- M-phase (P21/c) ZrO2 (001) film with 4 layers of metal ions and vacuum on both sides, in-plane lattice relaxed, with areas as cut, bare: r2SCAN+rVV10 (remark: this method missed its lab check; the film left that phase as it relaxed, and what it became depends on the search) (d_1,2 − d_bulk)/d_bulk for cation planes numbered from the surface (mean over both sides of the slab) -6.5 %, (d_2,3 − d_bulk)/d_bulk for cation planes numbered from the surface (mean over both sides of the slab) 10.5 %